Calculated properties

PbCl2 (Fm-3m), on the lattice of BaCl2 by HSE06@PBE -> calculated direct gap Eg,dir 4.731 eV [lab value: unstrained PbCl2 (orthorhombic, Pnma): band gap 4.86 eV (5 K, from n=1 and n=2 excitons, assumed hydrogenic, exciton series)]